Computed values

Within r2SCAN, the point defect B$_\text{i}$ in cobalt disilicide (space group No. 225) (most stable site, B replaces Co and kicks it off its lattice site, B bonded to 8 Si, displaced Co off-lattice) is found to have a vibrational energy ħω of B in the fixed host (lowest of three modes) of 48 meV, a vibrational energy ħω of B in the fixed host (middle of three modes) of 48 meV and a vibrational energy ħω of B in the fixed host (highest of three modes) of 57 meV.